Calculated properties

CsCu2PaSe4 [P2/m] was studied in DFT-r2SCAN, where its calculated minimum direct energy gap equals 1.06 eV.